DFT results

HgCd4Se5 (R3m) by PET-MAD-S 1.6 (machine-learned potential) => C44 12.60 GPa, Hill-averaged Poisson ratio 0.361, longitudinal sound velocity v_l (polycrystalline) 3.351 km s⁻¹, aggregate shear-wave velocity V_S 1.562 km s⁻¹, Debye temperature from elastic constants 170.3 K
rhombohedral MnPdO2 (No. 166), constrained to the PdCoO2 lattice by TM => density of states N(E) averaged over approximately E_F ± 0.2 eV 0.395 states/eV per atom, mean Fermi velocity ⟨v_F⟩ 3.162 10⁵ m/s, spin polarisation near the Fermi level -64.87 %, largest single-site spin moment (m_max) 2.068 μB
orthorhombic Mn5Si (No. 65) by GGA-PBEsol => magnetization M 0.51 μ_B/atom
ZnAlAsSe (R3m), -0.5% biaxial strain in the (0001) plane by HSE => theoretical E_g 2.46 eV
LaPtO4 (P-1), on the lattice of LaNiO4 by HSE (remark: doubtful: the run may have ended in a false, metastable or unconverged electronic or spin state; without LO-TO splitting) => highest optical phonon frequency at Γ 978 cm^-1
L10 MnIr, [110]–[001] shear strain: +1.8% by rSCAN => density of states N(E) averaged over approximately E_F ± 0.4 eV 1.111 states/eV per atom, largest single-site spin moment (m_max) 3.405 μB
tetragonal Na2PH (No. 107) by r²SCAN => harmonic mean of the directional hole effective masses 0.612 m0
orthorhombic Mn5Ge (No. 65) by PBEsol+DMFT => largest local d moment surviving at long times in the paramagnet 2.645 μB, largest instantaneous d-electron local moment 3.016 μB